Computed values

We ran r2SCAN+rVV10 on atomic Cl adsorbed on α-quartz SiO2(0001) with 9.7 geminal silanols per nm² (adsorbate density 0.70 nm^-2) and found that its shortest bond from adsorbate Cl to surface O is 2.40 Å and its shortest hydrogen bond (O-H···Cl, from the surface's H to the acceptor) is 2.14 Å.